Computed values

(0001)-cut slab of B4 (wurtzite, P63mc) ZnO with 6 cationic layers and vacuum on both sides, 2×2 slab, Cl⁻ on the positive side and H⁺ on the negative side, each at a coverage of 1 per 36 Å² by r2SCAN+rVV10 (remark: not checked against measurements; unsure, as the film's gap is nearly or fully closed in r2SCAN+rVV10; rough) -> triplet–singlet energy difference (positive when the singlet is lower) 2.0 eV
a free-standing (0001) film of 6 cation layers cut from wurtzite (P63mc) AlN, 2×2 cell, with 1 × (OH⁻ added on the positive face and H⁺ added on the negative face) per 33 Å² cell by r2SCAN+rVV10 (remark: not checked against measurements; unsure, as the film's gap is nearly or fully closed in r2SCAN+rVV10; only metastable; rough) -> triplet–singlet energy difference (positive when the singlet is lower) 2.7 eV